DFT results

crystal; space group; theory; result
MnGeF6; P2_1/c, no. 14; r2SCAN+U; "elastic constant (C44) 13.3 GPa; elastic constant (C55) 15.4 GPa; elastic constant (C66) 59.8 GPa; elastic constant (C15) -3.9 GPa; elastic constant (C25) -4.0 GPa; elastic constant (C35) 13.0 GPa"
La2Co2Cu; Immm, no. 71; r2SCAN; "elastic constant (C11) 125 GPa; elastic constant (C12) 48.5 GPa; elastic constant (C13) 55.4 GPa; elastic constant (C22) 137 GPa; elastic constant (C23) 48.4 GPa; elastic constant (C33) 91.2 GPa"
C22H28Ag2N4O10S2; P-1, no. 2; r2SCAN+rVV10; "elastic constant (C45) -11.0 GPa; elastic constant (C46) -1.0 GPa; elastic constant (C56) 7.0 GPa"
Sr2IrPdAl4; Amm2, no. 38; r2SCAN; "elastic constant (C44) 24.5 GPa; elastic constant (C55) 28.6 GPa; elastic constant (C66) 62.8 GPa"
AlTi2VO6; P1; r2SCAN+U; "elastic constant (C44) 96.0 GPa; elastic constant (C55) 99.7 GPa; elastic constant (C66) 98.4 GPa; elastic constant (C14) 9.7 GPa; elastic constant (C15) 19.0 GPa; elastic constant (C16) 3.7 GPa"
Nb12WAl3; Pmmm, no. 47; r2SCAN; "elastic constant (C11) 290 GPa; elastic constant (C12) 117 GPa; elastic constant (C13) 124 GPa; elastic constant (C22) 293 GPa; elastic constant (C23) 113 GPa; elastic constant (C33) 299 GPa"
L12 Mg3In; -; r2SCAN; "elastic constant (C11) 76.3 GPa; elastic constant (C12) 28.8 GPa; elastic constant (C44) 23.7 GPa"
Ra2B2O5; P-1, no. 2; r2SCAN; "elastic constant (C24) -3.8 GPa; elastic constant (C25) -1.0 GPa; elastic constant (C26) 14.5 GPa; elastic constant (C34) -25.2 GPa; elastic constant (C35) 5.7 GPa; elastic constant (C36) 5.1 GPa"
Zr6CN5; C2/m, no. 12; r2SCAN; "elastic constant (C11) 462 GPa; elastic constant (C12) 144 GPa; elastic constant (C13) 157 GPa; elastic constant (C22) 462 GPa; elastic constant (C23) 164 GPa; elastic constant (C33) 442 GPa"
Zr6CoSn2; P-62m, no. 189; r2SCAN; "elastic constant (C11) 191 GPa; elastic constant (C12) 69.9 GPa; elastic constant (C13) 89.7 GPa; elastic constant (C33) 162 GPa; elastic constant (C44) 75.1 GPa"
La5YSe6; C2/m, no. 12; r2SCAN+rVV10; "elastic constant (C11) 122 GPa; elastic constant (C12) 43.7 GPa; elastic constant (C13) 66.0 GPa; elastic constant (C22) 123 GPa; elastic constant (C23) 66.1 GPa; elastic constant (C33) 99.2 GPa"
Sr3Ag2Ga4; C2/m, no. 12; r2SCAN; elastic constant (C46) -2.4 GPa